Calculated properties

## HfTaCu (P4/nmm)
DFT (r2SCAN) results
density: 13.45 g/cm³
nearest-neighbor distance averaged over all atoms: 2.732 Å
a-axis length: 3.165 Å
length of lattice vector c: 10.43 Å
mean bond length between the Ta site and its 14 nearest neighbours: 2.956 Å

## ZrGe2S5Te (Cm, #8)
r2SCAN+rVV10 results
density: 4.121 g/cm³
nearest-neighbor distance averaged over all atoms: 2.358 Å
a-axis length: 6.603 Å
lattice constant b: 10.62 Å
length of lattice vector c: 6.040 Å
conventional unit cell angle β: 93.65 degrees